With r2SCAN+SOC, we obtain for a neutral Pt vacancy (site 1 of 4) in TaPt9Ga2 (space group P4/mmm) (24-atom cell) a density of states within about 0.4 eV of the Fermi level of 0.427 states/eV per atom.

Calculations on Ni10SiGe (space group P-1) with r2SCAN-L yield a density of states within about 0.4 eV of the Fermi level of 1.145 states/eV per atom, a spin polarisation near the Fermi level of -28.10 % and a largest spin moment on one atom of 0.312 μB.

Calculations on the (001) surface of Ta₄SiSe₈ (space group F4̄3m) (15.5-Å-thick slab) with MVS yield a calculated band gap of 0.00 eV.

Calculations on P₂WO₈ (space group P3̄m1) with DFT-PBEsol yield a mean electron effective mass of 0.57 electron masses.

With PET-MAD-S 1.6 (machine-learned potential), we obtain for TaNbSn (space group I4mm) an elastic constant C44 of 76.19 GPa, a Poisson's ratio (Hill average) of 0.301, a longitudinal speed of sound in a polycrystal of 4.762 km/s, a transverse speed of sound in a polycrystal of 2.539 km/s and an elastic Debye temperature of 315.4 K.

Calculations on a neutral Cu-on-Zn antisite (10-fold site) in Cu4Zn8Sn (space group C2/m) (26-atom cell) with DFT-r2SCAN yield a density of states within about 0.4 eV of the Fermi level of 0.284 states/eV per atom.

Calculations on Se incorporated on the Ga sublattice in wurtzite GaP (6.25% Se-doped) with DFT-PBEsol yield a net spin moment of the cell of 1 μB and a largest spin moment on one atom of 0.220 μB.

With DFT-r2SCAN, we obtain for Ti₃FeIr₂ (space group P4/mmm) (remark: doubtful: a missing or small moment may come from starting with too little spin, or none) a density of states within about 0.4 eV of the Fermi level of 0.716 states/eV per atom.